Q: What does HSE06 give for the TiRu₄Ge₃(100) surface [I4/mmm, tetragonal] (10.6 Å film)?
A: The work function is 4.71 eV.

Task: estimate the PBEsol result for the Mo₂IrCo(110) surface [P4/mmm, tetragonal] (7.6 Å film).
Answer: work function 4.67 eV